DFT results

Formula  Space group  Functional  Result
Y₂TeO₆  #19  DFT-r2SCAN  electron density of states mass 0.61 m_e; effective density of conduction states at 300 K 1.2e+19 per cm³; distance to the next conduction band 0.42 eV; hole mass 19 m_e; hole density of states mass 21 m_e; effective density of valence states at 300 K 2.4e+21 per cm³
C₃₀H₃₈N₄O₆S₂  #2  r2SCAN+rVV10  electron density of states mass 8.5 m_e; effective density of conduction states at 300 K 6.2e+20 per cm³; distance to the next conduction band 0.01 eV; hole mass 28 m_e; hole density of states mass 15 m_e; effective density of valence states at 300 K 1.4e+21 per cm³
SrNiF₄  #36  r2SCAN+U  electron density of states mass 15 m_e; effective density of conduction states at 300 K 1.4e+21 per cm³; distance to the next conduction band of its spin 0.00 eV; hole mass 16 m_e; hole density of states mass 16 m_e; effective density of valence states at 300 K 1.6e+21 per cm³
C22H36N4O8  P-1  r2SCAN+rVV10  electron density of states mass 6.5 m_e; effective density of conduction states at 300 K 4.2e+20 per cm³; distance to the next conduction band 0.12 eV; hole density of states mass 16 m_e; effective density of valence states at 300 K 1.6e+21 per cm³; distance to the next valence band 0.11 eV
Ta₂VO₆  #12  r2SCAN+U  electron density of states mass 2.0 m_e; effective density of conduction states at 300 K 7.1e+19 per cm³; distance to the next conduction band of its spin 0.13 eV; hole mass 22 m_e; hole density of states mass 24 m_e; effective density of valence states at 300 K 3e+21 per cm³
C₁₄H₁₉N₂O₂  #9  r2SCAN+rVV10  electron density of states mass 8.1 m_e; effective density of conduction states at 300 K 5.8e+20 per cm³; distance to the next conduction band of its spin 0.00 eV; distance to the conduction bottom of the other spin 1.14 eV; hole mass 34 m_e; hole density of states mass 10 m_e
C8H16Cl2S2Se  C2/c  r2SCAN+rVV10  electron density of states mass 2.5 m_e; effective density of conduction states at 300 K 9.7e+19 per cm³; distance to the next conduction band 0.15 eV; hole mass 7.1 m_e; hole density of states mass 11 m_e; effective density of valence states at 300 K 9e+20 per cm³
Ba₂Fe₃HP₆O₂₂  #2  r2SCAN+U  electron density of states mass 19 m_e; effective density of conduction states at 300 K 2.1e+21 per cm³; distance to the next conduction band of its spin 0.00 eV; hole mass 15 m_e; hole density of states mass 7.2 m_e; effective density of valence states at 300 K 4.9e+20 per cm³
Rb₃GdI₆  #5  r2SCAN+rVV10  electron density of states mass 25 m_e; effective density of conduction states at 300 K 3e+21 per cm³; distance to the next conduction band of its spin 0.04 eV; distance to the conduction bottom of the other spin 0.91 eV; hole mass 4.6 m_e; hole density of states mass 5.1 m_e
RbMgInO₃  #63  DFT-r2SCAN  electron density of states mass 0.32 m_e; effective density of conduction states at 300 K 4.6e+18 per cm³; distance to the next conduction band 2.99 eV; hole mass 2.4 m_e; hole density of states mass 10 m_e; effective density of valence states at 300 K 8.1e+20 per cm³
C₂₂H₄₂  #2  r2SCAN+rVV10  electron density of states mass 3.7 m_e; effective density of conduction states at 300 K 1.8e+20 per cm³; distance to the next conduction band 0.13 eV; hole mass 5.9 m_e; hole density of states mass 5.7 m_e; effective density of valence states at 300 K 3.5e+20 per cm³
K₂RhF₆ (potassium hexafluororhodate(IV))  #164  DFT-r2SCAN  electron density of states mass 9.5 m_e; effective density of conduction states at 300 K 7.4e+20 per cm³; distance to the next conduction band of its spin 2.22 eV; hole mass 12 m_e; hole density of states mass 16 m_e; effective density of valence states at 300 K 1.6e+21 per cm³